Calculated properties

polar orthorhombic Hf0.5Zr0.5O2 with Ti substituting for 12.5% of the cations, Hf14Zr14Ti4O64 SQS (one configuration), (001) film strained biaxially by -2%, collective polarization reversal, anions crossing the cation planes, Pbcm-mediated
functional: r2SCAN
remark: not checked against measurements
polarization switching barrier: 112.1 meV per formula unit
ΔE(reversed − initial), same dopant site occupancy: 0.6 meV per formula unit
spontaneous polarisation along c, taken as half the switched charge: 67.0 μC/cm2